crystal & space group & case & theory & remark & result \\
\hline
B₂FeNi(010) & Amm2, orthorhombic & 7.3 Å film & GGA-PBE & - & mean distance to the nearest neighbour 1.934 Å; distance between the film's outermost nuclei 5.794 Å; shortest distance between two atoms 1.734 Å \\
LuNi₂Sb₂Sc(112̄0) & R3m, rhombohedral & 8.6 Å film & GGA-PBEsol & - & mean distance to the nearest neighbour 2.544 Å; distance between the film's outermost nuclei 6.761 Å; shortest distance between two atoms 2.426 Å \\
CoAgAl2 & P4/mmm & (110) surface, 8.1 Å film & GGA-PBEsol & - & mean distance to the nearest neighbour 2.490 Å; distance between the film's outermost nuclei 6.201 Å; shortest distance between two atoms 2.331 Å \\
NaCl-type sodium bromide(001) & - & 12.1 Å film & GGA-PBE & - & mean distance to the nearest neighbour 2.979 Å; distance between the film's outermost nuclei 9.172 Å; shortest distance between two atoms 2.945 Å \\
L10 NiZn(110) & - & 7.7 Å film & GGA-PBE & - & mean distance to the nearest neighbour 2.487 Å; distance between the film's outermost nuclei 5.949 Å; shortest distance between two atoms 2.445 Å \\
Ag & Fm-3m & (001) surface, 4.1 Å film & GGA-PBEsol & - & mean distance to the nearest neighbour 2.812 Å; distance between the film's outermost nuclei 1.949 Å; shortest distance between two atoms 2.812 Å \\
1T-tantalum(IV) sulfide & - & atomically thin sheet, 4 layers & PBE+D3(BJ) & - & mean distance to the nearest neighbour 2.467 Å; height between the outermost atoms 20.49 Å; mean spacing of the layers 5.799 Å \\
C₄Ti₂WZr(112̄0) & R3̄m, rhombohedral & 6.2 Å film & GGA-PBEsol & - & mean distance to the nearest neighbour 2.046 Å; distance between the film's outermost nuclei 4.767 Å; shortest distance between two atoms 1.996 Å \\
TiNbO4 & Cmmm & (010) surface, 10.2 Å film & GGA-PBE & - & mean distance to the nearest neighbour 1.949 Å; distance between the film's outermost nuclei 9.412 Å; shortest distance between two atoms 1.838 Å \\
Bi₂GeS₂Te₂ & R3m, rhombohedral & atomically thin sheet, 1 layer & rev-vdW-DF2 & - & mean distance to the nearest neighbour 2.874 Å; height between the outermost atoms 10.68 Å; lattice constant a 4.130 Å \\
Ga₂InP₃(112̄0) & P3m1, trigonal & 3.9 Å film & GGA-PBEsol & - & mean distance to the nearest neighbour 2.323 Å; distance between the film's outermost nuclei 2.705 Å; shortest distance between two atoms 2.283 Å \\
ordered Mg₀.₂₅Zn₀.₇₅O(112̄0) & P3m1, trigonal & 8.1 Å film & GGA-PBEsol & - & mean distance to the nearest neighbour 1.922 Å; distance between the film's outermost nuclei 6.551 Å; shortest distance between two atoms 1.857 Å \\
PtS₃SeSn & - & atomically thin sheet & r2SCAN meta-GGA & - & mean distance to the nearest neighbour 2.443 Å; height between the outermost atoms 2.809 Å; lattice constant a 3.649 Å; lattice constant b 6.304 Å; mean distance from Se to its 3 nearest neighbours 2.561 Å; mean distance from S to its 3 nearest neighbours 2.499 Å \\
chromium arsenide(010) & Pnma, orthorhombic & 7.2 Å film & GGA-PBE & - & mean distance to the nearest neighbour 2.461 Å; distance between the film's outermost nuclei 5.803 Å; shortest distance between two atoms 2.424 Å \\
HfZr2TiSe8 & P2/m & sheet, 1 layer & r2SCAN+D3(BJ) & - & mean distance to the nearest neighbour 2.628 Å; height between the outermost atoms 3.190 Å; lattice constant a 3.729 Å; lattice constant b 12.90 Å \\
HfSTe & P3m1, trigonal & atomically thin sheet, 4 layers & PBE+D3(BJ) & - & mean distance to the nearest neighbour 2.652 Å; height between the outermost atoms 21.96 Å; mean spacing of the layers 6.241 Å \\
AlCu(010) & P2₁/m, monoclinic & 5.4 Å film & GGA-PBEsol & - & mean distance to the nearest neighbour 2.422 Å; distance between the film's outermost nuclei 4.266 Å; shortest distance between two atoms 2.378 Å \\
IrPtGeSi & P21/m & (010) surface, 5.5 Å film & GGA-PBE & - & mean distance to the nearest neighbour 2.400 Å; distance between the film's outermost nuclei 3.728 Å; shortest distance between two atoms 2.357 Å \\
HfO2 & P42/nmc & - & GGA-PBEsol & doubtful & mean distance to the nearest neighbour 2.076 Å; mean distance from Hf to its 4 nearest neighbours 2.076 Å \\
Zn6As3BrCl2 & P31m & (10-10) surface, 12.3 Å film & GGA-PBEsol & - & mean distance to the nearest neighbour 2.359 Å; distance between the film's outermost nuclei 11.18 Å; shortest distance between two atoms 2.305 Å \\
Br₆GeMg & R3, rhombohedral & atomically thin sheet, 2 layers & PBE+D3(BJ) & - & mean distance to the nearest neighbour 2.534 Å; height between the outermost atoms 9.159 Å; mean spacing of the layers 6.200 Å \\
MoN₂Ti(101̄0) & P3̄m1, trigonal & 9.8 Å film & GGA-PBEsol & - & mean distance to the nearest neighbour 2.077 Å; distance between the film's outermost nuclei 8.603 Å; shortest distance between two atoms 1.973 Å \\
PdNb2Se3S3 & - & sheet & GGA-PBE & - & mean distance to the nearest neighbour 2.462 Å; height between the outermost atoms 3.788 Å; lattice constant a 3.333 Å; lattice constant b 18.62 Å; mean distance from S to its 3 nearest neighbours 2.474 Å; mean distance from Se to its 3 nearest neighbours 2.618 Å \\
CoPd(112̄0) & P6̄m2, hexagonal & 4.0 Å film & GGA-PBEsol & - & mean distance to the nearest neighbour 2.385 Å; distance between the film's outermost nuclei 2.741 Å; shortest distance between two atoms 2.151 Å \\